{"formula": "hydroxylated monoclinic HfO2(-111) with 2.3×10¹⁴ terminal and 2.3×10¹⁴ bridging OH/cm²", "case": "etch step *Hf + *OH + HI(g) → *Hf-I + H2O(g) (HI turning OH into H2O), 1.31 nm^2 surface supercell", "xc": "ωB97M-V//r2SCAN+rVV10", "remark": "not checked against measurements", "binding energy of the reactant on the surface before reaction (negative if bound) [eV]": -0.58, "overall reaction energy, separated reactants to separated products [eV]": -0.48, "E_rxn at the best site found, isolated reactants to isolated products [eV]": -0.55, "reaction energy before product desorption, relative to the separated reactants [eV]": -1.68, "E_des(product) [eV]": 1.20}
{"formula": "H-terminated Si(111) with one H per top-layer Si atom", "case": "etch step (*Si)2SiF2 + H2O(g) → (*Si)SiF2(OH) + *SiH (H2O breaking the Si-Si back bond; once the site has reacted with 1 HF), 1.15 nm^2 surface supercell", "xc": "RPBE//r2SCAN+rVV10", "remark": "not checked against measurements", "binding energy of the reactant on the surface before reaction (negative if bound) [eV]": 0.03, "reaction energy referenced to the separated reactants [eV]": -0.21}
{"formula": "clean amorphous InGaZnO4 surface", "case": "etch step CH3Cl(g) → CH3 (on 1 O) + Cl (on 2 Zn) (CH3Cl breaking its C-Cl bond), 1.16 nm^2 surface supercell", "xc": "rev-vdW-DF2//r2SCAN+rVV10", "remark": "not checked against measurements; one patch of a glass that a learned potential made", "binding energy of the reactant on the surface before reaction (negative if bound) [eV]": -0.84, "reaction energy referenced to the separated reactants [eV]": -2.02}
{"formula": "α-cristobalite SiO2(101) with single silanols (one OH per surface Si) at 4.9 per nm²", "case": "reaction O-Mo(NtBu)2(NMe2)* + H → O-Mo(NtBu)2(NMeCH2)* + H2 (hydrogen abstraction by a radical; following O-H* + Mo(NtBu)2(NMe2)2 → O-Mo(NtBu)2(NMe2)* + HNMe2; the grafted Mo is bonded to one O of the surface), periodic surface cell, 1.63 nm²", "xc": "r2SCAN+rVV10", "remark": "not checked against measurements", "pre-reaction adsorption energy, negative when bound [eV]": -0.06, "reaction energy ΔE, separated reactants → separated products [eV]": -0.82, "reaction energy ΔE, separated reactants → adsorbed products (before desorption) [eV]": -0.87, "energy required to desorb the gaseous product [eV]": 0.05}
{"formula": "Ge(100)-2×1 covered by SH and H (one each per dimer), same-side SH arrangement along the dimer row", "case": "reaction S-H* + MoO2Cl2 → S-MoO2Cl* + HCl (first ligand exchange), periodic surface cell, 1.28 nm²", "xc": "HSE06-D3(BJ)//r2SCAN+rVV10 with a ωB97M-V cluster correction", "remark": "not checked against measurements", "pre-reaction adsorption energy, negative when bound [eV]": -0.76, "reaction energy ΔE, separated reactants → separated products [eV]": -0.21, "reaction energy ΔE, separated reactants → adsorbed products (before desorption) [eV]": -0.31, "energy required to desorb the gaseous product [eV]": 0.10}
{"formula": "bare anatase TiO2(101)", "case": "reaction Hf(NMe2)4 → Hf(NMe2)3* + NMe2* (dissociative adsorption), 1.16 nm² cell", "xc": "HSE06-D3(BJ)//r2SCAN+rVV10", "remark": "not checked against measurements", "pre-reaction adsorption energy, negative when bound [eV]": -3.83, "energy of reaction, from isolated reactants to product [eV]": -3.10, "E(product, best site found) − E(separated reactants) [eV]": -3.81}
{"formula": "clean (11-20) surface of GaN", "case": "reaction NH3(g) → NH2* + H* (dissociative adsorption; NH2 goes to the Ga atom and H to the N atom) at two bonded surface atoms (bare Ga and bare N), periodic surface cell, 1.14 nm²", "xc": "r2SCAN+rVV10", "remark": "not checked against measurements", "pre-reaction adsorption energy, negative when bound [eV]": -1.77, "energy of reaction, from isolated reactants to product [eV]": -1.39}
{"formula": "fluorinated wurtzite ZnO(10-10), with 11.9 F per nm²", "case": "ligand transfer F* + HCOOH → HCOO* + HF, which hands HCOO to a top Zn atom (originally bonded to 4 F and 1 O), 1.34 nm² cell", "xc": "RPBE//r2SCAN+rVV10", "remark": "not checked against measurements; the surface is metastable, as it has a lower form", "binding energy of the reactant on the surface before reaction (negative if bound) [eV]": -0.16, "overall reaction energy, separated reactants to separated products [eV]": 0.32, "reaction energy before product desorption, relative to the separated reactants [eV]": 0.44, "E_des(product) [eV]": -0.13}
{"formula": "Si0.5Ge0.5(100)-(2×1):H (one H per dimer atom)", "case": "etch step H2O2(g) → H2O (near the surface, with no covalent bond to it) + O (on the site's neighbour Si and a further Ge), with the surface's Si-Ge parted (the first reaction of H2O2 near the Si-Si back bond of (*Ge)(*GeH)(*Si)SiH), at a site with one Si that starts bonded to Si at 2.36, Si at 2.36, Si at 2.39 and Ge at 2.41 Å, 1.22 nm² cell", "xc": "r2SCAN+rVV10", "remark": "not checked against measurements; one random arrangement of the alloy", "initial-state adsorption energy Ead (negative for binding) [eV]": -0.31, "ΔE_rxn from isolated reactants to product [eV]": -4.24}
{"formula": "ZnF2(110)", "case": "ligand transfer F* + AlCl(CH3)2 → Cl* + AlF(CH3)2, which hands Cl to a top Zn atom (originally bonded to 5 F), 1.65 nm^2 surface supercell", "xc": "RPBE//r2SCAN+rVV10", "remark": "not checked against measurements", "binding energy of the reactant on the surface before reaction (negative if bound) [eV]": -0.29, "reaction energy before product desorption, relative to the separated reactants [eV]": 0.07, "ΔE (separated reactants → separated products, most stable surface structure found) [eV]": -0.29}
{"formula": "clean AlN(11-20)", "case": "reaction Mg(C5H5)2(g) → MgC5H5* + C5H5* (dissociative adsorption; MgC5H5 goes to the N atom and C5H5 to the Al atom) at two top atoms that surface each other across a trough (bare Al and bare N), 1.07 nm² cell", "xc": "RPBE//r2SCAN+rVV10", "remark": "not checked against measurements; crowded by its periodic images", "pre-reaction adsorption energy, negative when bound [eV]": -0.22}
{"formula": "bare monoclinic WO3(001)", "case": "reaction SiMe3(NMe2) → SiMe3* + NMe2* (dissociative adsorption), periodic surface cell, 1.08 nm²", "xc": "HSE06-D3(BJ)//r2SCAN+rVV10", "remark": "not checked against measurements", "pre-reaction adsorption energy, negative when bound [eV]": -1.04}